DFT results

| Compound | Symmetry | Case | Functional | Remark | Result |
|---|---|---|---|---|---|
| Cu<sub>2</sub>Ir | P-3m1 | -4.5% equibiaxial strain in (0001) | PBE | doubtful | minimum first-shell distance around Cu 2.544 Å |
| Sn<sub>6</sub>Cu<sub>5</sub>Au | C2/m | - | PBE | - | minimum first-shell distance around Cu 2.527 Å; distance from Cu to its farthest first-shell neighbor 2.819 Å |
| Cu<sub>3</sub>Ag<sub>2</sub>Pt | Cm | - | PBEsol | - | minimum first-shell distance around Cu 2.583 Å; distance from Cu to its farthest first-shell neighbor 2.780 Å |
| BiMn<sub>2</sub>CuSe<sub>4</sub> | Cm | - | PBEsol | - | minimum first-shell distance around Cu 2.390 Å; distance from Cu to its farthest first-shell neighbor 2.430 Å |
| InCu<sub>2</sub>ScO<sub>4</sub> | C2/m | under uniaxial strain of +3% in the [001] direction, other dimensions fixed | PBEsol | doubtful | minimum first-shell distance around Cu 1.825 Å; distance from Cu to its farthest first-shell neighbor 1.834 Å |
| SnCdCu<sub>2</sub>O<sub>4</sub> | C2/m | +1% equibiaxial strain in (001) | PBEsol | doubtful | minimum first-shell distance around Cu 1.849 Å; distance from Cu to its farthest first-shell neighbor 1.862 Å |
| monoclinic Sn<sub>5</sub>Cu<sub>6</sub> | - | - | r2SCAN | - | minimum first-shell distance around Cu 2.518 Å; distance from Cu to its farthest first-shell neighbor 2.849 Å |
| CuLi<sub>2</sub>O<sub>2</sub> | C2/c | - | LDA | - | minimum first-shell distance around Cu 1.817 Å; distance from Cu to its farthest first-shell neighbor 1.817 Å |
| Cu<sub>7</sub>Ni | C2/m | - | PBEsol | - | minimum first-shell distance around Cu 2.503 Å; distance from Cu to its farthest first-shell neighbor 2.540 Å |
| Ag3Cu2NiSn2 | Pm | - | PBE | - | minimum first-shell distance around Cu 2.699 Å; distance from Cu to its farthest first-shell neighbor 3.089 Å |
| CuCo<sub>2</sub>Ru | Cm | +1.5% equibiaxial strain in (100) | PBE | doubtful | minimum first-shell distance around Cu 2.555 Å; distance from Cu to its farthest first-shell neighbor 2.653 Å; strain perpendicular to the (100) plane -0.916 % |
| Cu<sub>2</sub>H<sub>2</sub>OS | Pm | - | PBE | - | minimum first-shell distance around Cu 2.004 Å |
| Cu7Zn | P2/m | - | PBE | - | minimum first-shell distance around Cu 2.563 Å; distance from Cu to its farthest first-shell neighbor 2.607 Å |
| Al<sub>3</sub>Cu | C2/m | - | PBEsol | - | minimum first-shell distance around Cu 2.638 Å; distance from Cu to its farthest first-shell neighbor 2.800 Å |
| CuC<sub>5</sub>N<sub>3</sub>H<sub>4</sub>S | P2<sub>1</sub> | - | PBE+D3(BJ) | - | minimum first-shell distance around Cu 1.885 Å; distance from Cu to its farthest first-shell neighbor 1.987 Å |
| SnCuAgSe<sub>3</sub> | Cm | - | PBEsol | - | minimum first-shell distance around Cu 2.373 Å; distance from Cu to its farthest first-shell neighbor 2.421 Å |